First-principles data

formula & system & method & remark & ⟨d(Te–host)⟩, layer 3, under a dimer row [Å] & average Te bond length to host neighbours, layer 4 (between dimer rows) [Å] \\
\hline
clean Si(001)-2×1, with its top layer of As & neutral Te atom on Si's site, 2.36 nm² cell & r2SCAN+rVV10 & includes a rearrangement of the surface & 2.56 & 2.63 \\